Computed values

Q: What does derived from HSE06, and from the study of self-trapping (r2SCAN, with the carrier's self-interaction removed), with any spin-orbit correction give for Rb2TeO4 (space group C2/m)?
A: The calculated conduction band minimum relative to the small hole polaron level, with any spin-orbit correction to Eg is 2.09 eV.

Task: estimate the DFT-HSE06 result for CaSc4Al6O16 (space group C2/m).
Answer: calculated direct gap Eg^dir 6.06 eV

Q: What does DFT-r2SCAN give for the (10-10) Mn2GaC MAX phase surface (remark: on (10−10), next to Ga and Mn)?
A: The r²SCAN barrier height Eb for dissociative chemisorption of gaseous N2 is 2.41 eV, the ΔE‡_diss(N2*, r²SCAN) is 2.50 eV, the ETS for N2 dissociation in r2SCAN is 2.410 eV and the E_ads(dissociated N2, adjacent fragments, r2SCAN) is 0.43 eV.

Q: What does DFT-r2SCAN give for CaCu3Al2 (space group Pnma)?
A: The average volume per atom is 17.0 Å³ per atom.

Q: What does DFT-r2SCAN give for a dilute Zn solute in Ta2N (space group P-31m)?
A: The ΔH_sol(Zn on Ta site) is 1.92 eV, the E_sol(Zn_Ta) at the solubility limit is 2.07 eV, the volume change per Zn atom substituting for Ta is -0.5 Å^3 and the Eb(Zn_Ta–vacancy) is 0.91 eV.

Q: What does DFT-r2SCAN give for ordered TaGa2.5Al0.5 (space group P21)?
A: The theoretical density is 9.85 g/cm³, the signed distance to the hull of all other phases (positive above) is 3 meV per atom, the cohesive energy per atom is 4.46 eV atom⁻¹ and the density of states at the Fermi level is 0.14 per eV per atom.

Q: What does r2SCAN+rVV10 give for InSnSbTe (space group R3m)?
A: The shear modulus is 22 GPa and the elastic modulus is 58 GPa.

Q: What does DFT-PBEsol give for TaPt3 (space group Pm-3m)?
A: The incompressibility is 290 GPa.

Q: What does DFT-r2SCAN give for Cs2Ni3Se4 (space group Ibam)?
A: The largest site-resolved magnetic moment is 1.05 μ_B, the magnetization is 0.00 T and the ferromagnetic stabilization energy relative to the lowest competing magnetic order is -69 meV per magnetic atom.

Q: What does r2SCAN+rVV10 give for In19As14Te7 (space group P31m)?
A: The enthalpy of formation is -0.36 eV atom⁻¹.

Q: What does r2SCAN+U give for KCa8Cu7F32 (space group Cmmm)?
A: The average volume per atom is 13.1 Å³ per atom.

Q: What does DFT-r2SCAN give for Al4Si33C36 (space group P3m1) (spin-restricted)?
A: The calculated band-gap energy is 2.42 eV.

Q: What does r2SCAN+rVV10 give for KPtGa4Ge2 (space group P4/mmm)?
A: The enthalpy of formation is -0.33 eV atom⁻¹.

Q: What does r2SCANh give for In12Ga11Si2P23 (space group P1)?
A: The calculated band gap with SOC is 1.71 eV, the theoretical density is 4.43 g/cm³ and the signed distance to the hull of all other phases (positive above) is 39 meV per atom.

Task: estimate the DFT-HSE06 result for BAs3N (space group P1).
Answer: calculated band-gap energy 2.05 eV

Q: What does r2SCAN+rVV10, against HSE06's band edges give for As at the Se position in Ge(SeO3)2 (space group Pa-3)?
A: The acceptor ionization energy ΔEA from the valence band edge is 2.60 eV and the ionisation energy of the defect's deepest level with respect to the closer band edge is 2.60 eV.

Task: estimate the DFT-r2SCAN result for SrPt3O6 (space group C2/m).
Answer: enthalpy of formation -0.98 eV atom⁻¹

Task: estimate the r2SCAN+rVV10 result for NaZnGa3GeTe4 (space group P213).
Answer: enthalpy of formation -0.44 eV atom⁻¹

Q: What does the study of doping limits (r2SCAN+rVV10, against HSE06's band edges) give for Li2MgSnSe4 (space group P212121)?
A: The n-type dopability limit below the conduction-band minimum (CBM) is 0.94 eV.

Q: What does RPBE give for the (001) Th4Fe4AlSi3 surface (space group P4mm)?
A: The RPBE E_ads(N2, molecular) is -0.75 eV.

Task: estimate the DFT-r2SCAN result for ordered Ge0.125Si0.875 (space group I-42m).
Answer: average volume per atom 20.4 Å³ per atom

Task: estimate the DFT-r2SCAN result for ScZrMnAl3 (space group P-3m1).
Answer: shear modulus 84 GPa and elastic modulus 198 GPa

Q: What does DFT-r2SCAN give for AcBi12Sc11O36 (space group P1)?
A: The theoretical density is 7.53 g/cm³.

Task: estimate the r2SCAN+rVV10 result for the (013) Sc5ZrN4 surface (space group F222).
Answer: specific surface energy 1.62 J/m2